Simulation summary

Compound	Symmetry	Case	Functional	Remark	Quadrupole coupling eQVzz/h of ⁹¹Zr [MHz]	Net spin on the atom (in its Voronoi cell) [electrons]
monoclinic ZrO2	P21/c	C on O's site next to Ge on Zr's site, charge -1, spin 1/2, on the O site with 4 Zr at a mean 2.21 Å, about C1 symmetry, nucleus: Zr with 6 O at 2.07 to 2.29 Å and 1 C at 2.50 Å, 2.5 Å from the atom with the most spin	r2SCAN on HSE06 geometries	this charge is never the stable one	-27.3	0.009
HfZrO4	Pc	Mg on Hf's site next to Ta on Hf's site, polar orthorhombic phase, Hf and Zr in alternate (001) planes, charge 0, spin 1/2, about C1 symmetry, nucleus: Zr with 7 O at 2.02 to 2.28 Å, 2.28 Å from the atom with the most spin	DD-PBE0 on HSE06 geometries	-	-35.3	-0.010